Calculated properties

crystal & system & theory & remark & result \\
\hline
step Si3H8* + I* → SiH3SiH2SiH2* + HI* on the Si-terminated (112) facet of the tetragonal phase of MoSi2 & - & rev-vdW-DF2 & - & Si–H distance in the transition state, breaking bond 2.00 angstrom; hydrogen-iodine distance in the activated complex (bond being formed) 1.92 angstrom; imaginary frequency of the transition state (magnitude, rigid slab) 724 cm^-1; net Bader charge of the adsorbate at the transition state -0.18 e; ZPE correction to the forward barrier -0.12 eV \\
elementary reaction Si2H6* → SiH3SiH2* + H* on the Si-terminated (111) surface of C54-phase TiSi2 at a preadsorbed Cl coverage of 10.3 nm⁻² & cell cross-section 1.36 nm^2 & rev-vdW-DF2 & the layer has a lower arrangement that the search missed; the barrier may be too high, as the path starts above the reactants' lowest state; the surface itself rearranges; counts from the reactant's rearranged layer; the top may be too high, as its layer is in a higher form than the reactant's; may include a further rebuilding of the surface & Si–H distance in the transition state, breaking bond 1.75 angstrom; imaginary frequency of the transition state (magnitude, rigid slab) 418 cm^-1; net Bader charge of the adsorbate at the transition state -0.08 e; ZPE correction to the forward barrier -0.06 eV \\
SiH3OC(CH3)(CHC(CH3)(O))(ads) → SiH2OC(CH3)(CHC(CH3)(O))(ads) + H(ads) on Mo(321) & - & rev-vdW-DF2 & it probably has a faster way to split & Si–H distance in the transition state, breaking bond 1.80 angstrom; imaginary frequency of the transition state (magnitude, rigid slab) 283 cm^-1; net Bader charge of the adsorbate at the transition state -2.07 e; ZPE correction to the forward barrier -0.12 eV \\